Computed values

crystal; symmetry; case; functional; result
tetragonal Mg4TeSe2S; P-4m2, no. 115; lithium-for-magnesium substitution; r2SCAN+rVV10, against HSE06's band edges; "deepest defect transition level, from the nearer of the VBM and CBM 1.06 eV; acceptor energy level EA measured from the top of the valence band 1.06 eV"
orthorhombic DyFe6Ge6; Cmcm, no. 63; -; r2SCAN meta-GGA; E_f -0.2 eV/atom
Cr3CN; Cmcm; -; r2SCAN meta-GGA; total magnetic moment per atom 0.0 μ_B/atom
PdPtBi2; P-3m1; (11-20) surface; RPBE; RPBE-calculated sulfur adsorption energy ΔE_S* -0.21 eV